Computed values

Formula; Symmetry; Method; Field gradient Vzz (Zr) [×10²¹ V/m²]; Field gradient's asymmetry (Zr); Quadrupole coupling size (Zr) [MHz]; Highest NQR line (Zr) [MHz]; Field gradient Vzz (F) [×10²¹ V/m²]; Field gradient's asymmetry (F)
LiAgZrF6; P-31c; r2SCAN; 4.67; 0.00; 19.9; 5.96; 2.84; 0.72